First-principles data

amorphous Si3N4 with 4.3 NH2 and 4.3 NH per nm², reaction N-H* + MoCl5 → N-MoCl4* + HCl at a full inhibitor layer of pinacolborane (bound by HBpin + H* → BC6H12O2* + H2; 1.7 per nm²), 1.16 nm² cell, gas at 10 Pa; transition-state theory on r2SCAN+rVV10 (remark: not checked against measurements; its edge-sharing tetrahedra may be unusually reactive; one patch of a glass that a learned potential made; other bonds change too; the slab has a lower form; with estimated vibrations); base-10 logarithm of the reverse rate coefficient in s⁻¹ at 400 °C: 5.4; Arrhenius-form activation energy for release of the gaseous product from the surface at 400 °C: 0.51 eV; log10 of the prefactor of desorption of the gaseous product in s⁻¹ at 400 °C: 16.0; log10 of the first-order rate constant for desorption of the gaseous product in s⁻¹ at 400 °C: 12.2
a-InGaZnO4 (low density, 4.75 g/cc), H atom (neighbours Ga at 1.64 Å (which has 3 O), In at 2.11 Å (4 O); nearest O at 2.66 and 2.85 Å) at an O vacancy holding two H (charge +2; as one H on metal and a hydroxyl; the missing O was bonded to 1 In, 1 Ga and 1 Zn; nearest metals Ga at 1.8 Å, In at 2.1 Å, Zn at 2.6 Å, Ga at 3.1 Å and Zn at 3.8 Å); LAK on r2SCAN geometries (remark: such values missed their lab check, which had only other elements; a learned potential made the glass); C_Q(²H): 0.070 MHz; quadrupolar asymmetry: 0.14
methylated amorphous SiO2 (a model of SiOCH), with 2.8 Si-CH3 and 1.4 OH per nm², reaction [C4H12NSi]* + Ru(dmbd)(CO)3 → [C4H12NSi]Ru(dmbd)(CO)2* + CO (Ru(dmbd)(CO)3 = tricarbonyl(2,3-dimethylbutadiene)ruthenium) at a full inhibitor layer of bis(dimethylamino)dimethylsilane (bound by SiMe2(NMe2)2 + H* → SiC4H12N* + C2H7N; 0.7 per nm²), 1.45 nm² cell, gas at 10 Pa; transition-state theory on r2SCAN+rVV10 (remark: not checked against measurements; an unconfirmed saddle; one patch of a glass that a learned potential made; the slab may have a lower form; with estimated vibrations); log10 of the net turnover frequency in s⁻¹ at 150 °C, neglecting competing reactions: -17.0; log10 of the net turnover frequency in s⁻¹ at 250 °C, neglecting competing reactions: -14.3; log10 of the net turnover frequency in s⁻¹ at 350 °C, neglecting competing reactions: -12.4
La/Nb co-substituted Hf0.5Zr0.5O2 (monoclinic, P21/c) with cation fractions of 12.5% and 12.5%, respectively, σ = 0, single SQS configuration, Hf12Zr12La4Nb4O64; DFT-PBEsol (remark: not checked against measurements); ⟨ε∞⟩: 5.35